β-titanium tribromide (P6$_3$/mcm) (P = 2 GPa) was studied in MS-PBEl (remark: doubtful: the k-mesh, or the interpolation on it, may be too coarse), where its net magnetization equals 0.04 μ_B/atom. orthorhombic O$_5$TiW (Amm2) was studied in PBEsol (remark: without LO-TO splitting), where its highest optical phonon frequency at Γ equals 846 cm⁻¹. trigonal AlGe$_2$InSr (P3m1) was studied in HSE06, where its bulk modulus K equals 52 GPa. Within TM, cubic Co$_2$FeZn (Fm$\bar{3}$m) is found to have a calculated band gap E$_g$ of 0.00 eV. tetragonal AsLa$_2$Te (P4/mmm) (at the lattice parameters of La$_2$AsSe) was studied in N12, where its average DOS within approximately ±0.2 eV of the Fermi level equals 0.438 states/eV per atom and its mean magnitude of the group velocity on the Fermi surface equals 5.863 10⁵ m/s. Within rSCAN, orthorhombic CoIrMo$_2$Ru$_2$Si$_6$ (Fmm2) (remark: doubtful: it includes the strain energy of another functional's geometry) is found to have a formation energy of -0.31 eV atom⁻¹. Within r²SCAN, rhombohedral Mg$_4$O$_5$Zn (R$\bar{3}$m) (P = 3 GPa) is found to have a lattice thermal conductivity at 300 K, averaged over x, y and z of 17.62 W/(m K), a κ$_{lat}$ ⊥ c at 300 K of 21.48 W/(m K), a lattice contribution to the c-axis thermal conductivity at 300 K of 9.884 W/(m K) and a mean phonon thermal conductivity κ$_{ph}$ at 300 K, excluding phonon-isotope scattering of 18.76 W/(m K). InGa2AlAs4 (Pmm2) (+2.4% biaxial strain in the (100) plane) was studied in HSE06, where its maximum first-shell bond length around indium equals 2.649 Å and its ε$_⊥$ (normal to the (100) plane) equals -1.224 %. orthorhombic BaHf$_2$O$_6$Pb (Imm2) was studied in PBEsol, where its hole effective mass (harmonic mean over directions) equals 1.159 m_e. CuFeI4 (I-4) was studied in HSE06 (remark: not the ground state), where its net magnetization equals 0.83 μ_B/atom. Within RS-DDH, trigonal Hg$_2$MgTe$_4$Zn (P3m1) ([11$\bar{2}$0]–[0001] shear strain: +3.38%) is found to have a calculated smallest valence-to-conduction band gap at the same k-point of 0.745 eV. Within MACE-MPA-0 (machine-learned potential), orthorhombic AgAl$_5$MoNb (Pmm2) (remark: without LO-TO splitting) is found to have a highest optical phonon frequency at Γ of 371 cm⁻¹.